Task: estimate the rev-vdW-DF2//r2SCAN+rVV10 result for the reaction O-Sn(iPr)(NMe2)2* + H2O → O-Sn(iPr)(NMe2)(OH)* + HNMe2 (co-reactant's ligand exchange; following O-H* + Sn(iPr)(NMe2)3 → O-Sn(iPr)(NMe2)2* + HNMe2; the grafted Sn is bonded to one O and one OH of the surface) on hexagonal wurtzite ZnO(0001) surface hydroxylated with 5.6 bridge-bonded OH per nm² (surface cell area 1.08 nm²) (remark: r2SCAN+rVV10 missed its lab check on barriers; a higher saddle may lie on the way; a lower path may exist; the barrier may be largely the molecule's release from another site; the polar slab has an unscreened field).
Answer: activation barrier (from the adsorbed state) 1.01 eV, transition-state energy (relative to the separated reactants) -0.04 eV and reverse barrier (from the adsorbed products) 0.90 eV

Q: What does HSE06-D3(BJ)//r2SCAN+rVV10 give for the reaction NH2* → NH* + H* (decomposition of an adsorbed fragment; the group's H moves to a surface Si atom that is two bonds from its site, and its N atom bonds to a surface Si atom that is bonded to its site) at the two atoms of one dimer (Si-NH2 and Si-H) on otherwise adsorbate-free Si(001)-(2×1) (surface cell area 2.36 nm²) (remark: r2SCAN+rVV10 missed its lab check on barriers; a spin crossing wasn't calculated; its electronic state is in doubt)?
A: The activation barrier is 2.37 eV and the reverse barrier is 1.71 eV.

Q: What does RPBE//r2SCAN+rVV10 give for the reaction GeCl4(g) + H* → GeCl3* + HCl(g) (exchange with a surface group; the two bonds swap partners) at a surface Ge atom on H-covered Ge(110) (1.36 nm² cell) (remark: not checked against measurements)?
A: The activation barrier (from the adsorbed state) is 2.42 eV, the transition-state energy (relative to the separated reactants) is 2.60 eV, the reverse barrier (from the adsorbed products) is 2.35 eV and the overall barrier (largest rise from any state to a later one, desorption included) is 2.60 eV.

Q: What does ωB97M-V//r2SCAN+rVV10 give for the reaction O-Mn(C5H5)* + HCOOH → O-Mn(O2CH)* + CpH (co-reactant's ligand exchange; following O-H* + MnCp2 → O-Mn(C5H5)* + CpH; the grafted Mn is bonded to one O and one OH of the surface) on α-cristobalite SiO2(101) terminated by 4.9 non-geminal single silanol groups per nm² (surface cell area 1.63 nm²) (remark: r2SCAN+rVV10 missed its lab check on barriers; the reference surface isn't in its lowest form; the reference surface relaxed to a lower form; the surface rearranged as it relaxed)?
A: The activation barrier (from the adsorbed state) is 0.62 eV, the transition-state energy (relative to the separated reactants) is -0.35 eV, the reverse barrier (from the adsorbed products) is 0.84 eV and the overall barrier (largest rise from any state to a later one, desorption included) is 0.70 eV.

Task: estimate the ωB97M-V//r2SCAN+rVV10 result for the ligand transfer F* + TiCl4 → Cl* + TiFCl3, which hands Cl to the added Zr atom (originally bonded to 6 F; already with 2 Cl in place of as many F) on β-ZrF4(100) with one added ZrF4 unit (1.54 nm² cell) (remark: r2SCAN+rVV10 missed its lab check on barriers; no saddle was found; other bonds change too).
Answer: activation barrier (from the adsorbed state) 1.07 eV and overall barrier (largest rise from any state to a later one, desorption included) 1.07 eV

Task: estimate the r2SCAN+rVV10 result for the etch step HCl(g) → Cl (held as an anion, near the surface but with no covalent bond to it) + H (on 1 OH), with the surface's O-H formed, and O-H parted (HCl splitting its H-Cl bond, starting over Al and O) on amorphous Al2O3 with 7.2 OH per nm² (1.11 nm² cell) (remark: not checked against measurements; no saddle was found; one patch of a glass that a learned potential made; the barrier from the intact adsorbed state is unknown; the surface is metastable, as it has a lower form).
Answer: activation barrier (from the start of the path) 0.00 eV

Task: estimate the HSE06-D3(BJ)//r2SCAN+rVV10 result for the etch step *Ga + *NH + HF(g) + H2O(g) → *Ga-F + *NH-H + H2O(g) (HF splitting its H-F bond over Ga and NH, with H2O as the proton's relay) on GaN(10-10) surface with one NH2 on every surface Ga atom and one H on every surface N atom (0.99 nm² supercell) (remark: not checked against measurements; a lower path may exist).
Answer: activation barrier (from the adsorbed state) 2.69 eV, transition-state energy (relative to the separated reactants) 1.24 eV and reverse barrier (from the adsorbed products) 0.28 eV

Task: estimate the rev-vdW-DF2//r2SCAN+rVV10 result for the reaction OH* + H2O2 → OOH* + H2O (surface group's replacement) on hydroxylated monoclinic HfO2(-111), with 2.3 terminal OH and 2.3 bridging OH per nm² (1.31 nm² cell) (remark: not checked against measurements; the barrier may be largely the molecule's release from another site; the reference surface relaxed to a lower form; the surface rearranged as it relaxed).
Answer: activation barrier (from the adsorbed state) 0.28 eV, transition-state energy (relative to the separated reactants) -1.15 eV, reverse barrier (from the adsorbed products) 0.06 eV and overall barrier (largest rise from any state to a later one, desorption included) 1.21 eV

Task: estimate the PBE0-D3(BJ) on r2SCAN+rVV10 geometries result for the reaction Si-N + H2 → Si-H + H-N of one molecule with one Si-N bond in Hf2Si2O5N2 (amorphous) (at one 1.68 Å bond picked for a low transition state, with the attacked Si bonded to 2 O and 2 N, and the leaving N to 2 Si and 1 Hf at angles of 121° and 128° to the bond) (remark: barely checked against measurements; a learned potential made the glass; other bonds change too; probably about 0.2 eV too low, to judge by coupled cluster on molecules; the search is unsure in glasses with a metal; includes the molecule's move from another atom, where it may react more easily; the attacked bond doesn't fully break).
Answer: activation barrier (from the molecule's lowest state beside the bond) 1.16 eV

Task: estimate the RPBE//r2SCAN+rVV10 result for the etch step (*N)SiF3 + HF(g) + H2O(g) → *NH + H2O(g) + SiF4(g) (HF breaking the last Si-N back bond, with H2O as the proton's relay; once the site has reacted with 2 HF) on amorphous Si3N4 functionalized with NH2 (4.3/nm²) and NH (4.3/nm²) (at the Si atom initially coordinated to three F at 1.58, 1.58 and 1.58 Å and one N at 1.67 Å, breaking the 1.67 Å bond, 1.16 nm² supercell) (remark: r2SCAN+rVV10 missed its lab check on barriers; a proton is already shared or passed in the adsorbed state; its edge-sharing tetrahedra may be unusually reactive; one patch of a glass that a learned potential made; one site of one small amorphous model; the surface is metastable, as it has a lower form).
Answer: activation barrier (from the adsorbed state) 1.71 eV

Task: estimate the r2SCAN+rVV10 result for the ligand transfer F* + TiCl4 → Cl* + TiFCl3, which hands Cl to a top Zr atom (originally bonded to 5 F and 3 O; already with 1 Cl in place of as many F) on fluorinated monoclinic ZrO2(-111) surface at a F coverage of 18.0 nm⁻² (surface unit cell of 1.33 nm²) (remark: this method missed its lab check on barriers; the saddle may be that of another motion; the starting surface has a lower form; the surface is metastable, as it has a lower form).
Answer: activation barrier (from the adsorbed state) 0.23 eV, transition-state energy (relative to the separated reactants) -0.26 eV and reverse barrier (from an intermediate) 0.15 eV

Task: estimate the ωB97M-V//r2SCAN+rVV10 result for the reaction NH3(g) + C2H5* → NH2* + C2H6(g) (exchange with a surface group; the molecule's H atom bonds to the surface group's C atom, and the rest of the molecule stays on the surface) at a surface In atom on InN(0001) with co-adsorbed H on surrounding sites (θ_H = 0.75 ML, neighbouring In site occupied by H, cell area 1.30 nm²) (remark: not checked against measurements).
Answer: activation barrier (from the adsorbed state) 1.66 eV, transition-state energy (relative to the separated reactants) 0.01 eV and reverse barrier (from the adsorbed products) 0.64 eV

Task: estimate the rev-vdW-DF2//r2SCAN+rVV10 result for the reaction Si-H* + WF6 → Si-WF5* + HF (ligand exchange on a hydrogen-ended surface) on 4H-polytype SiC(0001) carrying one H on every surface Si atom (0.98 nm² surface cell) (remark: not checked against measurements; a lower path may exist; on the hexagonally stacked one of this polytype's two terraces).
Answer: activation barrier (from the adsorbed state) 2.99 eV, transition-state energy (relative to the separated reactants) 2.79 eV, reverse barrier (from the adsorbed products) 0.42 eV and overall barrier (largest rise from any state to a later one, desorption included) 2.99 eV

Task: estimate the r2SCAN+rVV10 result for the reaction O-H* + Hf(NMe2)4 → O-Hf(NMe2)3* + HNMe2 (first ligand exchange) on hydroxylated (110) face of rutile SnO2 with 4.7 terminal OH and 4.7 bridging OH per nm² (surface cell area 1.29 nm²) (remark: this method missed its lab check on barriers; no saddle was found; sensitive to the slab's thickness).
Answer: activation barrier (from the start of the path) 0.00 eV

Task: estimate the r2SCAN+rVV10 result for the reaction I* + H* → HI(g) (recombinative desorption) at an adatom and the nearest rest atom (Si-I and Ge-H) on otherwise clean Si(111)-2x2 adatom structure (surface cell area 1.54 nm²) (remark: this method missed its lab check on barriers; no saddle was found).
Answer: activation barrier 2.27 eV

Task: estimate the HSE06-D3(BJ)//r2SCAN+rVV10 result for the etch step *Ga + *OH + HCl(g) + H2O(g) → *Ga-Cl + H2O(g) + H2O(g) (HCl turning OH into H2O, with H2O as the proton's relay) on GaAs(110) with one OH on each top Ga and one H on each top As (surface unit cell of 1.35 nm²) (remark: not checked against measurements; a higher saddle may lie on the way; a lower path may exist; the saddle covers only a later part of the step; the saddle may be that of another motion; the surface is metastable, as it has a lower form).
Answer: activation barrier (from the start of the path) 0.30 eV and transition-state energy (relative to the separated reactants) -1.22 eV